Computed values

formula	symmetry	case	functional	result
SnLa3O6	R-3, No. 148	Na in an interstitial position	the study of a defect (r2SCAN, against HSE06's band edges)	energy of formation of the defect with the Fermi energy at the gap centre, in the growth limit that favours it 1.11 eV; interstitial formation energy at mid-gap (elemental reference) 0.03 eV
Hf3Cd3O	Fd-3m	-	r2SCAN+rVV10	average volume per atom 17.7 A^3/atom
Sr2HfO4	P42/ncm	Cs on Sr's site	the study of a defect (r2SCAN, along one configuration coordinate)	FWHM of the defect emission band at room temperature 0.71 eV; Huang-Rhys factor of the defect 28.1
sodium cyanate	R3m, No. 160	-	r2SCAN+rVV10	net magnetic moment μ 0.00 μB/atom